1. YAlSi in #187: PBEsol, quasi-harmonic to first order coefficient of linear thermal expansion parallel to the a axis at 300 K calculated with PBEsol 7.3 ppm/°C, PBEsol linear thermal expansion coefficient along the b axis at 300 K 7.3 ppm/°C, c-axis coefficient of thermal expansion α<sub>c</sub> at 300 K calculated with PBEsol 19.3 ppm/°C